## 4H-CSi, C self-interstitial neighboring a N interstitial, 4H polytype, charge 0, spin 1/2, about C1 symmetry, nucleus: C with 1 C at 1.43 Å and 3 Si at 1.85 to 1.90 Å, 1.43 Å from the atom with the most spin
HSE results
remark: this charge is never the stable one
¹³C isotropic hyperfine parameter a_iso: -11.4 MHz
¹³C anisotropic hyperfine parameter b (A∥ = a + 2b): 6.63 MHz
N↑ − N↓ in the atom's Voronoi cell: 0.064 electrons
s contribution to the site's PAW-sphere spin magnetisation: -0.001 electrons
atomic p spin population ρ_p (PAW sphere): 0.020 electrons